Calculated properties

r2SCAN meta-GGA predicts that Cs2CuFeF6 (space group P-3m1, trigonal) has a largest spin moment on one atom of 4.160 μB. GGA-PBE predicts that TaGeSi (space group I4mm, tetragonal) (+2% uniaxial deformation along [110]) has a volume of 15.9 Å³ per atom. GGA-PBE predicts that ScGaN2 (space group P4/mmm, tetragonal) has a volume of 10.8 Å³ per atom. r2SCAN meta-GGA predicts that HfZr2N3 (space group P21/m) has a volume of 11.9 Å³ per atom. PET-MAD-S 1.6+D3(BJ) (machine-learned potential) predicts that Na3LiS4 (space group P-3m1) has a volume of 19.8 Å³ per atom. GGA-PBEsol gives PtNiGeSi (space group Pmn21, orthorhombic) (-0.8% uniaxial deformation along [001]) a volume of 14.0 Å³ per atom. GGA-PBE gives BaPd2PSb (space group P4mm, tetragonal) (under biaxial strain of -2% in the (001) plane) a strain normal to the (001) plane of 2.453 %. r2SCAN meta-GGA gives TaW3S8 (space group Pmm2, orthorhombic) (remark: doubtful: it includes the strain energy of another functional's geometry) a formation energy of -0.96 eV per atom. GGA-PBE predicts that HfSn2GeO8 (space group Pmmm, orthorhombic) has an electron effective mass of 0.23 electron masses. GGA-PBEsol predicts that rock-salt gallium(III) arsenide has a formation energy of -0.06 eV per atom. Measurements on GaAs (F-43m) find a formation enthalpy of -17 kcal/mol (298 K). HSE06 hybrid DFT gives Cd2Zn2S3Se (space group P3m1, trigonal) a computed band gap of 2.25 eV. GGA-PBE gives In4Te2SeS (space group Cm, monoclinic) (under biaxial strain of -0.75% in the (100) plane) a longest distance from Se to its first shell of neighbours of 2.659 Å and a strain normal to the (100) plane of 0.730 %. MACE-MPA-0 (machine-learned potential) gives Ti3Hf2CrN6 (space group P-6, hexagonal) a formation energy of -1.22 eV per atom. GGA-PBEsol gives Sc5AlN6 (space group C2/m, monoclinic) (under biaxial strain of -1.5% in the (001) plane) a lattice constant a of 15.93 Å, a lattice constant b of 3.072 Å, a lattice constant c of 5.450 Å, a density of 4.413 g/cm³, a mean distance to the nearest neighbour of 2.154 Å and a shortest distance from N to its first shell of neighbours of 2.092 Å. r2SCAN meta-GGA predicts that a two-dimensional crystal of TaMoS2Se2 (remark: doubtful) has a work function of 5.86 eV. GGA-PBEsol predicts that CrFeB8 (space group P2/m, monoclinic) (under biaxial strain of -1.2% in the (001) plane) has an energy relative to the unstrained cell of 4.444 meV/atom and a mean in-plane stress, positive in tension of -7.879 GPa. MACE-MPA-0 (machine-learned potential) predicts that Ni3Zn (space group Pm-3m) has a shear modulus (Hill average) of 67.46 GPa, a Young's modulus (Hill average) of 177.7 GPa, an elastic constant C11 of 205.9 GPa, an elastic constant C12 of 139.6 GPa, an elastic constant C44 of 108.1 GPa and a Poisson's ratio (Hill average) of 0.317. SevenNet-l3i5 (machine-learned potential) gives Hf2ZrNbO8 (space group Pmm2, orthorhombic) a volume of 11.4 Å³ per atom. GGA-PBEsol predicts that ZrVHg (space group I4mm, tetragonal) has a density of 10.38 g/cm³, a mean distance to the nearest neighbour of 2.898 Å, a lattice constant a of 2.913 Å, a lattice constant c of 12.92 Å and a mean distance from the Zr site to its 12 nearest neighbours of 2.988 Å. SevenNet-0+D3(BJ) (machine-learned potential) gives Pb2ZrGeO6 (space group Amm2) (Amm2 order with 50% unlike pairs) a formation energy of -2.00 eV per atom. GGA-PBEsol gives tetragonal perovskite SrTaNO2 (+4.5% equibiaxial strain in (100), other strain components zero) a hole mass (harmonic mean over directions) of 0.386 m_e, an energy relative to the unstrained cell of 70.71 meV/atom and a mean in-plane stress, positive in tension of 17.76 GPa. rSCAN predicts that Pb2HfSnO6 (space group P4mm, tetragonal) has a formation energy of -2.29 eV per atom. SevenNet-l3i5 (machine-learned potential) predicts that ScGa2AlO6 (space group R3, rhombohedral) (remark: without LO-TO splitting) has a highest zone-center phonon of 659 cm⁻¹. PBE0@PBE predicts that AlB5N6 (space group R32) (+2% biaxial strain in the (0001) plane) has a computed smallest direct gap of 5.787 eV. DFT-LDA predicts that ZrTi3N4 (space group I4/mmm, tetragonal) (remark: doubtful: it includes the strain energy of another functional's geometry) has a formation energy of -2.12 eV per atom. GGA-PBE gives K2MoCl3Br3 (space group R3m, rhombohedral) (-0.75% uniaxial deformation along [0001]) a volume of 30.5 Å³ per atom. r2SCAN meta-GGA gives Ba2ZrSnO6 (space group P4/mmm, tetragonal) (-0.5% uniaxial deformation along [100]) an electron effective mass of 0.33 electron masses. DFT-LDA predicts that α-GeTe (space group R3m) (-2% biaxial strain in the (0001) plane) (remark: doubtful: the gap is so narrow that the bands may be crossed or inverted) has a computed smallest direct gap of 0.349 eV. GGA-PBEsol predicts that Sr3O2Se (space group P-3m1, trigonal) (lattice fixed to that of Sr3O2S) has a static dielectric constant of 17.3. revPBE predicts that Na6SbBi (space group P-6m2, hexagonal) (uniaxially strained by +2% along [0001], zero transverse strain) has an energy relative to the unstrained cell of 1.331 meV/atom and a uniaxial stress, positive in tension of 0.701 GPa. PBE+D3(BJ) gives Li2P3 (space group C2/m, monoclinic) (3 GPa) a lattice constant a of 5.724 Å, a lattice constant b of 14.97 Å, a lattice constant c of 4.285 Å, a density of 2.106 g/cm³, a mean distance to the nearest neighbour of 2.228 Å and a shortest distance from Li to its first shell of neighbours of 2.279 Å. GGA-PBE gives Ta2O5 (tantala) (space group I4/mmm, tetragonal) an electron effective mass of 0.41 electron masses.